Simulation summary

Crystal & Symmetry & Theory & Result \\
\hline
PbS & Pm-3m & r2SCAN & volume-normalized absorption cross section of a small nanosphere in water (400–700 nm) 4.7 μm²/μm³; volume-normalized absorption cross section of a small nanosphere in water (700–1350 nm) 1.1 μm²/μm³ \\
Zr$_4$InSi & P4/mcc & r2SCAN & theoretical band gap E$_g$ 0.00 eV \\
CrPSe$_4$ & C2/m & r2SCAN+rVV10 & average Bader volume of Cr 10.8 Å^3; average Bader volume of P 14.7 Å^3; average Bader volume of Se 28.8 Å^3 \\
LiBa$_5$Nb$_4$O$_{15}$ & R$\bar{3}$m & HSE06 & theoretical band gap E$_g$ 0.00 eV \\
Ba$_2$FeIrO$_6$ & P$\bar{3}$m1 & r2SCAN+U & DOS at the Fermi level (SOC included) 0.20 per eV per atom \\
BiMg$_2$VO$_6$ & Cmcm & r2SCAN shifted to the HSE06 gap+SOC & n(0) 2.01; optical permittivity ε$_{opt}$ 4.03; refractive index at a wavelength of 589 nm 2.07; double refraction at long wavelengths 0.071; birefringence (λ = 589 nm) 0.084; constringence 25 \\
Rb$_3$KMn$_2$Cl$_8$ & P$\bar{3}$m1 & r2SCAN+U+rVV10 & energy separation to the next valence band of the same spin 0.00 eV \\
EuBiO$_2$I & P2$_1$/m & r2SCAN & electron effective mass 0.94 m0 \\
Cs2YHg3F12 & R-3m & r2SCAN & ε$_2$ at 0.5 eV excluding the intraband (Drude) term 1.5; ε$_2$ at 0.75 eV excluding the intraband (Drude) term 3.3; ε$_2$ at 1 eV excluding the intraband (Drude) term 0.28; ε$_2$ at 1.25 eV excluding the intraband (Drude) term 0.05; ε$_2$ at 1.5 eV excluding the intraband (Drude) term 0.01; ε$_2$ at 2 eV excluding the intraband (Drude) term 0.11 \\
SrCO$_3$ & C2/m & r2SCAN & 2p orbital population per C atom (occupied states) 1.4; mean energy of the filled carbon 2p states measured from the valence band edge -5.97 eV; 2p orbital population per O atom (occupied states) 4.9; mean energy of the filled oxygen 2p states measured from the valence band edge -3.10 eV \\
ordered Ta$_{0.5}$Nb$_{2.5}$Pt & P$\bar{4}$m2 & r2SCAN & ε′(633 nm) -4.9; imaginary relative permittivity (2nk) at 633 nm 35 \\
Ag3TiSe4 & P-43m & r2SCAN+rVV10 & R(450 nm) 25 %; R(550 nm) 21 %; R(633 nm) 15 %; R(650 nm) 14 % \\